DFT results

formula; space group; case; functional; remark; result
L12 AgCu3; Pm-3m; -; HSE06 hybrid DFT; doubtful: it includes the strain energy of another functional's geometry; formation enthalpy 0.1 eV/atom
Ga2ZrO5; Cmcm; -; HSE06 hybrid DFT; -; "calculated direct band gap 5.315 eV; median energy of optical transitions 10.64 eV"
TaCo; Pm-3m; -1% biaxial strain in the (001) plane; DFT (PBEsol); "not the ground state; doubtful"; magnetic moment 0.7 Bohr magnetons per atom
Ni2SiO4; Fd-3m; -1.5% uniaxial strain along [111], other dimensions held; r2SCAN meta-GGA; -; magnetic moment 0.6 Bohr magnetons per atom
Dy2Si2O7; C2/m; -; DFT (PBEsol); -; average of the 6 shortest interatomic distances from the Dy site 2.266 Å
MnCuNi2Al4; P4/mmm; -; MACE-MPA-0 (machine-learned potential); without LO-TO splitting; highest-frequency Γ mode without LO–TO splitting 332 cm^-1
CO14; R-3m; -; HSE06+D3; doubtful: two programs disagree under rVV10; calculated direct band gap 6.644 eV
Pd5PbAs; P4/mmm; -2.4% biaxial strain in the (001) plane; DFT (PBEsol); -; calculated E_gap 0.0 eV
HfZr2VS8; C222; -; HSEsol; -; magnetic moment 0.1 Bohr magnetons per atom
PdNi2Sn; P4/mmm; -; DFT (PBEsol); -; volume per atom 14 A^3/atom
MnIrCoAl; P4/nmm; -; PET-OMat-S (machine-learned potential); -; "C44 116.5 GPa; VRH Poisson's ratio 0.318; longitudinal sound velocity vl (polycrystalline) 5.373 km/s; polycrystalline shear wave velocity 2.774 km/s; Debye temperature from elastic wave velocities 393.3 K"
Ru2MoAl7Co; Cm; -; PET-OMat-S (machine-learned potential); -; lowest zone-center optical phonon frequency (negative if imaginary) 75.64 cm^-1